Calculated properties

Mg6IrPd2 (space group P-3m1), neutral Pd vacancy, 36-atom cell, from the pure elements | MACE-MPA-0 (machine-learned potential) | formation energy: 1.94 eV